Sr₂SnO (Cmcm, No. 63) / HSEsol / calculated band gap 0.00 eV
RuGaAl(110) surface (I4mm, No. 107) / DFT-r2SCAN / surface formation energy 1.66 J/m²
CaY₂O₄(102) surface (Pnma, No. 62) / DFT-r2SCAN / surface formation energy 1.24 J/m²
CoTaTe₂(010) surface (Pmna, No. 53) / r2SCAN+rVV10 / surface formation energy 0.20 J/m²
SrY₂Al₂Ge₂Te₃ (Cm, No. 8) / r2SCAN+rVV10 / bulk modulus B0 48 GPa
WSi (P4/nmm, No. 129), dilute Sb dopant / DFT-r2SCAN / solution energy of Sb relative to its pure element 1.95 eV / ΔH_sol(Sb) at saturation 1.95 eV / change in supercell volume due to one Sb atom 8.9 Å3 / enthalpy of solution at saturation relative to that from the pure element 0.00 eV
Mn₃N₄ (Pnma, No. 62) / DFT-r2SCAN / volume per atom 9.6 A^3/atom
Zr₆GeSi(120) surface (P4̄, No. 81) / DFT-r2SCAN / surface formation energy 1.90 J/m²
Ti₂Pd₉Sb (P4/mmm, No. 123) / DFT-r2SCAN / calculated band gap 0.00 eV
Si₂(CN₂)N₂ (Aea2, No. 41) / r2SCAN+rVV10 / mass per unit volume 2.25 g/cm^3 / decomposition energy ΔEd (compound minus competing phases) 101 meV atom⁻¹ / cohesive energy (E_coh) 6.02 eV per atom
Ti2TaC2N (P-3m1) / DFT-r2SCAN / volume per atom 10.3 A^3/atom
ZrIn (Cmcm, No. 63) / DFT-PBEsol / net spin moment 0.00 μ_B/atom
Sc4Zr3MoN8 (R-3m) / DFT-r2SCAN / enthalpy of formation -1.90 eV per atom
LiSrAs (P6̄m2, No. 187), elements: metals / DFT-r2SCAN (remark: another defect is cheaper) / minimum site-exchange energy of two unlike atoms 1.79 eV
CsHf₂Sb₂O (P4/mmm, No. 123) / DFT-r2SCAN / mass per unit volume 7.29 g/cm^3 / decomposition energy ΔEd (compound minus competing phases) -5 meV atom⁻¹ / cohesive energy (E_coh) 4.97 eV per atom / electronic DOS g(EF) 0.41 per eV per atom
V₁₂Co₈ZnSi₃(011̄5) surface (R3̄m, No. 166) / DFT-r2SCAN / surface formation energy 2.58 J/m²
Ni₃RhTe₂ (P4mm, No. 99) / DFT-r2SCAN / volume per atom 15.4 A^3/atom
Ca₂BiVO₆ (Cmc2₁, No. 36) / DFT-r2SCAN / shear modulus 32 GPa / Young's modulus 82 GPa
BiSiS₃ (R3̄, No. 148) / DFT-HSE06 / calculated band gap 1.60 eV
Cs2In2Sb2As (P21/c) / r2SCAN+rVV10 / mean surface energy of the equilibrium morphology 0.39 J/m² / Wulff area fraction of the main facet family 33 % / flatness of the crystal's equilibrium form 1.55 / elongation of the Wulff polyhedron 1.01 / equilibrium morphology sphericity 0.89 / formation energy E_f of 5 nm NPs -0.438 eV per atom
In₃GaTe₄ (I4̄2m, No. 121) / r2SCAN+rVV10 / net spin moment 0.00 μ_B/atom
HfGeSi (Cmcm, No. 63) / DFT-r2SCAN / volume per atom 17.0 A^3/atom
HfSeS (P3̄m1, No. 164) / the study of doping limits (r2SCAN+rVV10, against HSE06's band edges) / n-type doping limit below the conduction band minimum -0.85 eV
Rh₂TiGa (C2/m, No. 12) / DFT-PBEsol / bulk modulus B0 217 GPa
SrNiCu (P3̄m1, No. 164) / r2SCAN+rVV10 / enthalpy of formation 0.13 eV per atom
RaSrTa₂O₇(001) surface (Immm, No. 71) / DFT-r2SCAN / valence band maximum below the vacuum level 4.02 eV
Zn₂Be₈Se₇S₃(001) surface (P1, No. 1) / r2SCAN+rVV10 / surface formation energy 0.64 J/m²
La₂Au (Pnma, No. 62) / DFT-r2SCAN / net spin moment 0.00 μ_B/atom
LiY₇Ni₇SiF₄₀ (P1, No. 1) / r2SCAN+U (remark: the magnetic order is undecided) / net spin moment 0.04 μ_B/atom
Sr3LaSbTe3 (P4/mmm) / DFT-HSE06 / calculated lowest direct bandgap 0.65 eV / calculated band gap including spin-orbit coupling 0.43 eV
LiSr3AlSb2Se2 (R3m) / an optimally tuned hybrid (PBE-based) / tuned amount of Fock exchange in the short range 32.1 % / Wannier spread Ω of the orbital used for tuning 3.89 Å²
Na₂GaIO₆ (R3, No. 146) / DFT-r2SCAN / net spin moment 0.00 μ_B/atom